Formula, Space group, Case, Method, Remark, Result
Fe2Co4InSi, #166, "+3% (0001) biaxial strain, out-of-plane dimension fixed", DFT (PBE), -, mean NN distance 2.405 Å; minimum distance from Fe to its nearest neighbors 2.390 Å; distance from Fe to its farthest first-shell neighbor 2.979 Å
AuBi2Sb2, Aea2, on the lattice of AuSn2Sb2, DFT (PBEsol), -, mean NN distance 2.868 Å; average nearest-neighbor distance at the 4-coordinate Bi site 3.031 Å
TiSi3O8, #12, at the lattice parameters of GeSi3O8, r2SCAN meta-GGA, -, mean NN distance 1.768 Å; average nearest-neighbor distance at the 6-coordinate Ti site 1.906 Å
ferroelectric lithium niobate, #161, "under uniaxial strain of -3% in the [11-20] direction, other dimensions fixed", DFT (PBEsol), -, mean NN distance 1.897 Å; minimum distance from Nb to its nearest neighbors 1.868 Å; distance from Nb to its farthest first-shell neighbor 2.138 Å
TaSeS, -, nanosheet, DFT (PBE), -, mean NN distance 2.524 Å; z_max − z_min of the atomic positions 3.232 Å; cell parameter a 3.407 Å; average nearest-neighbor distance at the 6-coordinate Ta site 2.547 Å
SnF2, P42/mnm, -, DFT (PBEsol), -, mean NN distance 2.366 Å; cell parameter a 5.462 Å; length of lattice vector c 3.801 Å; shortest Sn nearest-neighbor distance 2.366 Å
W2CoAg, Pmmm, on the lattice of Ru2CoAg, DFT (PBE), -, mean NN distance 2.588 Å; average nearest-neighbor distance at the 11-coordinate W site 2.676 Å
K3Re2OBr10, #139, "under uniaxial strain of -3% in the [001] direction, other dimensions fixed", DFT (PBEsol), -, mean NN distance 2.553 Å; minimum distance from O to its nearest neighbors 1.830 Å; distance from O to its farthest first-shell neighbor 1.830 Å
WSeTe, -, nanosheet, DFT (PBEsol), -, mean NN distance 2.584 Å; z_max − z_min of the atomic positions 3.769 Å; cell parameter a 3.380 Å; unit-cell parameter b 5.829 Å; average nearest-neighbor distance at the 6-coordinate W site 2.618 Å
YSc2AlN4, #119, "+1.5% (001) biaxial strain, out-of-plane dimension fixed", DFT (PBEsol), -, mean NN distance 2.182 Å; minimum distance from Sc to its nearest neighbors 2.154 Å; distance from Sc to its farthest first-shell neighbor 2.322 Å
In3Au, #225, at the lattice parameters of In3Ga, DFT (PBEsol), -, mean NN distance 3.142 Å; average nearest-neighbor distance at the 8-coordinate Au site 3.142 Å
AuLi, #221, at the lattice parameters of PdLi, DFT (PBEsol), -, mean NN distance 2.559 Å; average nearest-neighbor distance at the 8-coordinate Au site 2.559 Å
Te3MoO12, #75, at the lattice parameters of W3MoO12, DFT (PBE), -, mean NN distance 1.898 Å; average nearest-neighbor distance at the 5-coordinate Te site 1.939 Å
ordered SnSe0.5S1.5, -, "nanosheet, both in-plane lattice constants changed by +1.5%", DFT (PBE), -, mean NN distance 2.641 Å; z_max − z_min of the atomic positions 3.248 Å; minimum distance from S to its nearest neighbors 2.623 Å; distance from S to its farthest first-shell neighbor 2.630 Å
rock-salt hafnium nitride, -, -, DFT (PBEsol), doubtful, mean NN distance 2.253 Å
Cu3Pb, #187, at the lattice parameters of Cu3Ge, DFT (PBEsol), -, mean NN distance 2.455 Å; average nearest-neighbor distance at the 12-coordinate Pb site 2.723 Å
La2NiO4, #69, shear strain of +6.75% between the [001] and [110] directions, r2SCAN meta-GGA, -, mean NN distance 2.130 Å; minimum distance from La to its nearest neighbors 2.335 Å
ordered SnSe0.5Te0.5, -, "nanosheet, both in-plane lattice constants changed by +1%", r2SCAN meta-GGA, -, mean NN distance 2.779 Å; z_max − z_min of the atomic positions 3.111 Å; minimum distance from Sn to its nearest neighbors 2.671 Å; distance from Sn to its farthest first-shell neighbor 3.268 Å
In4Te3S, Cmmm, "+1.6% biaxial strain in the (001) plane, other dimensions held", DFT (PBE), -, mean NN distance 2.962 Å; minimum distance from In to its nearest neighbors 2.535 Å; distance from In to its farthest first-shell neighbor 3.702 Å
Ga2NAs, #160, at the lattice parameters of Ga2NP, DFT (PBEsol), -, mean NN distance 2.050 Å; average nearest-neighbor distance at the 4-coordinate As site 2.314 Å
Zr11VO24, #25, "+3% (001) biaxial strain, out-of-plane dimension fixed", DFT (PBE), -, mean NN distance 2.061 Å; minimum distance from O to its nearest neighbors 1.850 Å; distance from O to its farthest first-shell neighbor 2.750 Å
NbSSe, -, nanosheet, r2SCAN meta-GGA, -, mean NN distance 2.519 Å; z_max − z_min of the atomic positions 3.203 Å; cell parameter a 3.416 Å; average nearest-neighbor distance at the 6-coordinate Nb site 2.542 Å
nickel phosphorus trisulfide, #12, "under uniaxial strain of +3% in the [100] direction, other dimensions fixed", PBE+D3(BJ), not the ground state, mean NN distance 2.128 Å; minimum distance from S to its nearest neighbors 2.053 Å; distance from S to its farthest first-shell neighbor 2.067 Å
GaBAsP, #160, "under uniaxial strain of +1.5% in the [1-100] direction, other dimensions fixed", r2SCAN+rVV10, -, mean NN distance 2.098 Å; minimum distance from As to its nearest neighbors 2.196 Å; distance from As to its farthest first-shell neighbor 2.437 Å
ordered ReS1.5Se0.5, #156, at the lattice parameters of W2S3Se, PBE+D3(BJ), -, mean NN distance 2.416 Å; average nearest-neighbor distance at the 6-coordinate Re site 2.437 Å
ordered Sn0.25Ge0.625Si0.125, #160, "-3% (0001) biaxial strain, out-of-plane dimension fixed", DFT (PBEsol), -, mean NN distance 2.466 Å; minimum distance from Sn to its nearest neighbors 2.547 Å; distance from Sn to its farthest first-shell neighbor 2.697 Å
Mg2Zn5STe6, R3m, on the lattice of Cd2Zn5STe6, DFT (PBE), -, mean NN distance 2.649 Å; average nearest-neighbor distance at the 4-coordinate Mg site 2.779 Å
zirconium ditelluride, #164, "+3% (0001) biaxial strain, out-of-plane dimension fixed", PBE+D3(BJ), -, mean NN distance 2.910 Å; minimum distance from Zr to its nearest neighbors 2.910 Å; distance from Zr to its farthest first-shell neighbor 2.910 Å
CsMnF3, Pm-3m, on the lattice of CsTiF3, DFT (PBEsol), -, mean NN distance 2.309 Å; average nearest-neighbor distance at the 6-coordinate Mn site 2.133 Å
SrPbAsBr, #25, at the lattice parameters of SrPbAsI, PBE+D3(BJ), -, mean NN distance 2.880 Å; average nearest-neighbor distance at the 2-coordinate Br site 2.964 Å
molybdenum diboride, #194, "under uniaxial strain of +2.25% in the [1-100] direction, other dimensions fixed", r2SCAN meta-GGA, -, mean NN distance 1.947 Å; minimum distance from Mo to its nearest neighbors 2.224 Å; distance from Mo to its farthest first-shell neighbor 2.383 Å
ordered MoS0.25Se1.75, #156, "+2% (0001) biaxial strain, out-of-plane dimension fixed", r2SCAN+D3(BJ), -, mean NN distance 2.522 Å; minimum distance from Se to its nearest neighbors 2.537 Å; distance from Se to its farthest first-shell neighbor 2.546 Å